{"formula": "rhombohedral ordered Sn0.1Si0.9", "sg": "#160", "xc": "MACE-MPA-0 (machine-learned potential)", "isotropic shear modulus μ (Hill approximation) [GPa]": 39.54, "Young's modulus E in the Hill approximation [GPa]": 101.7, "stiffness matrix element C11 [GPa]": 137.9, "stiffness matrix element C12 [GPa]": 50.55, "stiffness matrix element C13 [GPa]": 44.71, "stiffness matrix element C33 [GPa]": 159.6}
{"formula": "orthorhombic MgSeO4 (magnesium selenate)", "sg": "#63", "xc": "MACE-MPA-0 (machine-learned potential)", "isotropic shear modulus μ (Hill approximation) [GPa]": 41.13, "Young's modulus E in the Hill approximation [GPa]": 101.0, "VRH Poisson's ratio": 0.228, "longitudinal sound velocity v_l (polycrystalline) [km s⁻¹]": 5.684, "transverse wave speed c_T in a polycrystalline solid [km s⁻¹]": 3.375, "Debye temperature (elastic) [K]": 475.4}
{"formula": "trigonal Ni2Co5Pt3", "sg": "#156", "xc": "PET-OMat-S (machine-learned potential)", "isotropic shear modulus μ (Hill approximation) [GPa]": 65.19, "Young's modulus E in the Hill approximation [GPa]": 177.1, "stiffness matrix element C11 [GPa]": 371.9, "stiffness matrix element C12 [GPa]": 160.2, "stiffness matrix element C13 [GPa]": 125.4, "stiffness matrix element C33 [GPa]": 323.3}
{"formula": "tetragonal TiSiO4 (titanium orthosilicate)", "sg": "#113", "case": "constrained to the GeSiO4 lattice", "xc": "MACE-MPA-0 (machine-learned potential)", "isotropic shear modulus μ (Hill approximation) [GPa]": 160.3, "Young's modulus E in the Hill approximation [GPa]": 408.5, "stiffness matrix element C11 [GPa]": 389.9, "stiffness matrix element C12 [GPa]": 237.0, "stiffness matrix element C13 [GPa]": 212.3, "stiffness matrix element C33 [GPa]": 671.4}